Calculated properties

V$_2$InC (P6$_3$/mmc) | GGA-PBEsol | density of states within about 0.2 eV of the Fermi level: 0.620 states/eV per atom
Hf$_5$ZrN$_6$ (C2/m), -1% (001) biaxial strain | PET-OMAD-S (machine-learned potential) | energy relative to the unstrained cell: 3.129 meV/atom | mean in-plane stress, positive in tension: -4.354 GPa
Cd$_2$PCl (P4mm) | LDA (remark: doubtful) | hole mass (harmonic mean over directions): 0.886 m_e
zinc-blende SnGe | LAK | formation energy: 0.03 eV per atom